Computed values

| Crystal | Space group | System | Functional | Distance from Tl to its nearest atom (in the bulk, charge -1) [Å] | Löwdin charge of Tl (in the bulk, charge -1) [e] |
|---|---|---|---|---|---|
| Si | Fd-3m | Tl on Si's site at the Frank partial of interstitial type, Burgers vector 1/3⟨111⟩, line along ⟨110⟩, fault plane (111), core structure: 5/7 ring, with every atom fourfold, one defect per 15.4 Å of line | DFT-r2SCAN | 2.53 | -0.22 |